First-principles data

aqueous-phase Si–C bond cleavage by H2O in a Si(OH)3-CH3 cluster model of low-k organosilicate glass, dissociative pathway, +6 explicit H2O, plain water
functional: ωB97M-V/C-PCM//B3LYP-D4
remark: this method missed its lab check
Gibbs energy of activation at 25 °C taken as the largest increase from the reactants or any preceding minimum: 201.1 kJ/mol
log₁₀(k_TST/s⁻¹) per bond (pure H₂O, 25 °C): -22.4

the aqueous cleavage of the Si-Si bond of Si(OH)3-SiH2PH2 (a cluster model of phosphorus-doped silicon) by HF2⁻, 3 further explicit waters, etchant at 1 mol/L, associative path
functional: LC-ωPBE-D3(BJ)/SMD//B3LYP-D4
remark: this method missed its lab check
Gibbs energy of activation at 25 °C taken as the largest increase from the reactants or any preceding minimum: 77.4 kJ/mol
log10 of the per-bond transition state theory rate in s⁻¹ at 25 °C in 1 M etchant: -0.8

reaction in water in which H2O2, acting with HCl, oxidizes the Si–Ge bond of Si(GeH3)2(OH)-GeH3 (a molecular model of SiGe), 1 mol dm⁻³ preassociated etchant, 3 further water molecules treated explicitly, oxidation in more than one elementary step
functional: ωB97M-V/SMD//B3LYP-D4
remark: this method missed its lab check; a structure keeps a stray imaginary mode; ωB97M-V's barriers for Ge and SiGe are far above those from measured etch rates
Gibbs energy of activation at 25 °C taken as the largest increase from the reactants or any preceding minimum: 103.5 kJ/mol
lg(k/s⁻¹) per bond from Eyring theory at 25 °C and c(preassociated etchant) = 1 mol/L: -5.3

the aqueous oxidation of the Si-Si bond of Si(OH)2-Si on an edge of a ten-atom cage cut from silicon and capped with H, as on a (100) face (a cluster model of silicon) by H2O2 with F⁻, 3 further explicit waters, etchant at 1 mol/L, its parts already together, multistep oxidation
functional: ωB97M-V/SMD//B3LYP-D4
remark: this method missed its lab check
Gibbs energy of activation at 25 °C taken as the largest increase from the reactants or any preceding minimum: 61.0 kJ/mol
lg(k/s⁻¹) per bond from Eyring theory at 25 °C and c(preassociated etchant) = 1 mol/L: 2.1

aqueous reaction of HF with the Ga-silicate model cluster [Ga(OH)3-OSi(OH)3]⁻ to break the Ga-O bond, with 3 more explicit water molecules and 1 mol dm⁻³ etchant, entering group attaches to the metal first, not the most favourable route found
functional: ωB97M-V/SMD//B3LYP-D4
remark: this method missed its lab check; the metal has fewer neighbors than in many solids, so may react far more easily than its film; the metal may hold too few waters; ωB97M-V's barriers on metals are below measured ones; forms with a further bridge, which can be much lower, were left out
Gibbs energy of activation at 25 °C taken as the largest increase from the reactants or any preceding minimum: 57.9 kJ/mol

aqueous cleavage of the P-O bond of PO(OH)2-OPO(OH)2 (a cluster model of phosphosilicate glass) by F⁻, explicit solvation +3 H2O, 1 M etchant, an alternative to the best path found, dissociative
functional: ωB97M-V/C-PCM//B3LYP-D4
remark: this method missed its lab check; rough, as a constrained structure stands in for a saddle
Gibbs energy of activation at 25 °C taken as the largest increase from the reactants or any preceding minimum: 120.1 kJ/mol

aqueous cleavage of the Si-N bond of the silicon oxynitride cluster model Si(OSiH3)3-NHSiH3 by HF2⁻ with NH4⁺, associative reaction path, 1 M etchant as a preformed complex, 3 added explicit waters
functional: ωB97M-V/SMD//B3LYP-D4
remark: this method missed its lab check; ωB97M-V's Si-N barriers are far below those from measured etch rates
Gibbs energy of activation at 25 °C taken as the largest increase from the reactants or any preceding minimum: 51.8 kJ/mol
lg(k/s⁻¹) per bond from Eyring theory at 25 °C and c(preassociated etchant) = 1 mol/L: 3.7

aqueous oxidation of the Si-H bond of Si(OH)-H on an edge of a ten-atom cage cut from silicon and capped with H, as on a (100) face (a cluster model of silicon) by H2O2 with F⁻, 3 additional explicit solvent waters, etchant standard state 1 mol/L, etchant pieces together from the start, non-lowest alternative, multistep oxidation
functional: r2SCAN-D4/SMD//B3LYP-D4
remark: this method missed its lab check
Gibbs energy of activation at 25 °C taken as the largest increase from the reactants or any preceding minimum: 54.5 kJ/mol

H3O⁺-promoted hydrolysis of the Si–O bond in the Sn silicate model cluster Si(OH)3-OSn(OH)3 in water, 3 additional explicit water molecules, 1 M etchant, associative pathway, not the lowest path found
functional: ωB97M-V/C-PCM//B3LYP-D4
remark: this method missed its lab check; the metal has fewer neighbors than in many solids, so may react far more easily than its film; the metal may hold too few waters; forms with a further bridge, which can be much lower, were left out
Gibbs energy of activation at 25 °C taken as the largest increase from the reactants or any preceding minimum: 73.2 kJ/mol

the aqueous cleavage of the Zr-O bond of Zr(OH)3-OZr(OH)3 (a cluster model of ZrO2) by HF2⁻ with NH4⁺, 3 further explicit waters, etchant at 1 mol/L, its parts already together, a path on which the metal first binds the new group
functional: ωB97M-V/C-PCM//B3LYP-D4
remark: this method missed its lab check; the metal has fewer neighbors than in many solids, so may react far more easily than its film; the metal may hold too few waters; ωB97M-V's barriers on metals are below measured ones; forms with a further bridge, which can be much lower, were left out
Gibbs energy of activation at 25 °C taken as the largest increase from the reactants or any preceding minimum: 63.1 kJ/mol
lg(k/s⁻¹) per bond from Eyring theory at 25 °C and c(preassociated etchant) = 1 mol/L: 1.7

the aqueous cleavage of the Si-O bond of SiF3-OHf(OH)3 (a cluster model of a silicate of Hf) by HF with H3O⁺, 3 further explicit waters, etchant at 1 mol/L, its parts already together, an alternative to the lowest path found, associative path
functional: LC-ωPBE-D3(BJ)/SMD//B3LYP-D4
remark: this method missed its lab check; the metal has fewer neighbors than in many solids, so may react far more easily than its film; the metal may hold too few waters; forms with a further bridge, which can be much lower, were left out
Gibbs energy of activation at 25 °C taken as the largest increase from the reactants or any preceding minimum: 40.9 kJ/mol

aqueous oxidation of the Si-Si bond of SiH2(OH)-SiH2BH3⁻ (a cluster model of boron-doped silicon) by peracetic acid, 3 further explicit waters, etchant at 1 mol/L, a second alternative to the lowest path found, one-step oxidation
functional: LC-ωPBE-D3(BJ)/SMD//B3LYP-D4
remark: this method missed its lab check
Gibbs energy of activation at 25 °C taken as the largest increase from the reactants or any preceding minimum: 127.5 kJ/mol

NH3-assisted Ge-Si hydrolysis step in aqueous etching of SiGe (modeled by the GeH3-SiH3 cluster), extra explicit H2O: 3, etchant: 1 mol/L, pathway: direct, no adduct
functional: LC-ωPBE-D3(BJ)/SMD//B3LYP-D4
remark: this method missed its lab check; rough, as its top isn't a saddle; ωB97M-V's barriers for Ge and SiGe are far above those from measured etch rates
Gibbs energy of activation at 25 °C taken as the largest increase from the reactants or any preceding minimum: 161.4 kJ/mol
log10 of the per-bond transition state theory rate in s⁻¹ at 25 °C in 1 M etchant: -15.5

rupture of the In-N linkage in the In(OH)F(H2O)-NHIn(OH)2(H2O) cluster (a model of InN) by H2O2 with its O-O bond intact, in water, 3 additional explicit waters, etchant concentration 1 mol/L, via initial coordination of the entering group to the metal
functional: ωB97M-V/C-PCM//B3LYP-D4
remark: this method missed its lab check; the metal has fewer neighbors than in many solids, so may react far more easily than its film; the metal may hold too few waters; ωB97M-V's barriers on metals are below measured ones; forms with a further bridge, which can be much lower, were left out
Gibbs free energy of activation ΔG‡ at 25 °C for the greatest climb from the reactants or any previously reached minimum (whether or not on the path): 71.9 kJ/mol
log10 of the per-bond transition state theory rate in s⁻¹ at 25 °C in 1 M etchant: 0.2

solution-phase Si-Si bond oxidation of Si(OH)3-Si(SiH3)3 (Si cluster model, oxidizer: H2O2, solvent: water), multistep oxidation in 1 M etchant with 3 extra explicit solvent waters
functional: r2SCAN-D4/SMD//B3LYP-D4
remark: this method missed its lab check
Gibbs energy of activation at 25 °C taken as the largest increase from the reactants or any preceding minimum: 66.4 kJ/mol
log10 of the per-bond transition state theory rate in s⁻¹ at 25 °C in 1 M etchant: 1.2

aqueous cleavage of the Si-Si bond of SiH(OSiH3)2-SiH3 (a cluster model of silicon's native oxide) by acid hydrolysis with H3O⁺, 3 additional explicit water molecules, 1 M etchant, direct pathway without an adduct, not the lowest path found
functional: r2SCAN-D4/SMD//B3LYP-D4
remark: this method missed its lab check; probably too high, as the hydronium must stay beside the bond
Gibbs energy of activation at 25 °C taken as the largest increase from the reactants or any preceding minimum: 156.4 kJ/mol